We ran DFT (PBEsol) on Na3In2F5 (I4/mmm) and found that its formation energy per atom is -2.2 eV per atom.

We ran WC on TaVMoC2 (R3m) (remark: doubtful: it includes the strain energy of another functional's geometry) and found that its formation energy per atom is -0.4 eV per atom.